Experiment gives LiInS2 (Pna21) a band gap of 3.57 eV (298 K).
Task: estimate the GGA-PBE result for chalcopyrite lithium thioindate.
Answer: calculated minimum vertical gap between the valence and conduction bands 2.15 eV

Q: What does r2SCAN meta-GGA give for Ni₅Fe₃Si₆B₂ (P1, #1)?
A: The B0 is 232 GPa.

Task: estimate the r2SCAN meta-GGA result for Al3RhO6 (R-3).
Answer: E_form -2.66 eV/atom

Task: estimate the HSE06 hybrid DFT result for Na2(NH3)H2 (Cm).
Answer: calculated band gap 4.25 eV